DFT results

## GaAu₂Mn (Fm3̄m), (110)-oriented surface, d_slab = 6.7 Å
optPBE-vdW results
magnetic moment: 1.04 μB/atom

## Ga₂ZnSe₄ (Fd3̄m)
HSE06 results
calculated band gap: 1.37 eV
experiment: Ga2ZnSe4 (phase not stated): band gap 2.2 eV (298 K, approximate)

## SrPdSi3 (I4mm), (100) surface, 8.5 Å film
HSE06 results
remark: doubtful: it includes the strain energy of another functional's geometry
surface energy: 0.87 J/m2

## Ta₂O₅ (Cmmm), Te replacing Ta (Te_Ta), x_Te = 12.5%
r2SCANh results
calculated widest gap near the Fermi level: 1.567 eV
calculated gap between filled and empty levels: 0.000 eV
experiment: undoped Ta2O5 (phase not stated): band gap 4.2 eV (300 K)

## Zr₂HfSe₃Te₃ (Cm), 2D sheet, 1L
mBEEF results
remark: doubtful: it includes the strain energy of another functional's geometry
formation energy: -1.17 eV/atom

## PtSnTaS₆ (P1), vanadium replacing Ta, substitution level 1/4
rVV10 results
remark: doubtful: it relaxed to a cell whose proportions differ from the given one's by over 8%
substitution energy: 0.02 eV

## Zr4RhGa (I422), (100) surface, 13.3 Å film
PBEsol results
surface energy: 2.03 J/m2

## GaCoRuMn (F4̄3m), (110)-oriented surface, d_slab = 4.1 Å
PBEsol results
density of states within about 0.2 eV of the Fermi level: 1.130 states/eV per atom
spin polarisation near the Fermi level: 46.04 %
largest spin moment on one atom: 2.876 μB